Compound	System	Theory	Remark	Result
amorphous SiO₂ surface with an OH density of 4.1 nm⁻²	reaction O-H* + Hf(NMe2)4 → O-Hf(NMe2)3* + HNMe2 (Hf(NMe2)4 = tetrakis(dimethylamido)hafnium) at a full inhibitor layer of dichlorodimethylsilane (bound by SiMe2Cl2 + H* → SiC2H6Cl* + HCl; 2.8 per nm²), less one molecule per cell,, surface cell area 1.45 nm²	rev-vdW-DF2//r²SCAN+rVV10	not checked against measurements; from a constrained structure, not a true saddle; one patch of a glass that a learned potential made; the slab has a lower form	E_TS − E(separated reactants) -0.51 eV; reaction barrier from the adsorbed state 0.20 eV
clean (0001) facet of Ru	reaction Ru(dmbd)(CO)3 → Ru(dmbd)(CO)3* (between the inhibitors; Ru(dmbd)(CO)3 = tricarbonyl(2,3-dimethylbutadiene)ruthenium) at a full inhibitor layer of pyridine (bound by pyridine → pyridine*; 2.5 per nm²), surface cell area 1.57 nm²	r²SCAN+rVV10	not checked against measurements; the inhibitors move aside, over an unknown barrier; the top may be a constrained point on the way into the layer	E_TS − E(separated reactants) 1.14 eV; reaction barrier from the adsorbed state 1.91 eV
clean (110) facet of W	reaction Hf(NMe2)4 → C8H23HfN4* + H* (by C-H scission; Hf(NMe2)4 = tetrakis(dimethylamido)hafnium) at a full inhibitor layer of hexafluoroacetylacetone (enol) (bound by Hhfac → C5HO2F6* + ½ H2; 2.0 per nm²), surface cell area 1.48 nm²	optB88-vdW//r²SCAN+rVV10	not checked against measurements; the inhibitors move aside, over an unknown barrier	E_TS − E(separated reactants) -0.66 eV; reaction barrier from the adsorbed state 0.53 eV; change in transition-state energy due to the inhibitor (inhibited − uninhibited, most favorable site on each) 2.27 eV
amorphous Si₃N₄ with surface densities of 4.3 NH₂ and 4.3 NH per nm²	reaction [C2H2N3]* + Hf(NMe2)4 → NMe2* + [C2H2N3]Hf(NMe2)3 (Hf(NMe2)4 = tetrakis(dimethylamido)hafnium) at a full inhibitor layer of 1,2,4-triazole (bound by triazole + NH2* → C2H2N3* + NH3; 3.4 per nm²), less one molecule per cell,, surface cell area 1.16 nm²	ωB97M-V//r²SCAN+rVV10	not checked against measurements; its edge-sharing tetrahedra may be unusually reactive; one patch of a glass that a learned potential made; the slab has a lower form	E_TS − E(separated reactants) 0.36 eV; reaction barrier from the adsorbed state 1.94 eV; E(adsorbed products) − E(separated reactants) -1.75 eV; ΔE_r for non-interacting reactants going to non-interacting products -0.83 eV